Calculated properties

rhombohedral Nb4W2RuCu [No. 166], Ta dopant on a W site, 1/8 substitution
functional: DFT-r2SCAN
unit-cell parameter a: 4.511 Å
lattice parameter c: 22.15 Å
average distance from the impurity site to the 8 nearest atoms: 2.784 Å
per-atom volume change ΔV/V_0: 0.314 %